Compound; Space group; Case; Method; Result
monoclinic GaCu₄Ge; C2/m; neutral point defect V_{Ga}, 24-atom supercell; HISS; density of states within about 0.4 eV of the Fermi level 0.219 states/eV per atom
monoclinic NiNbZrP; P2₁/m; (010) surface, film thickness 5.3 Å; DFT-LDA; density of states within about 0.2 eV of the Fermi level 1.016 states/eV per atom
monoclinic TiHf₃S₃Se₅; Pm; -; PET-MAD-S 1.6+D3(BJ) (machine-learned potential); volume 23.3 Å³/atom
orthorhombic Pd₃MgSr₃; Cmcm; -; HSE06 hybrid DFT; density of states within about 0.4 eV of the Fermi level 0.364 states/eV per atom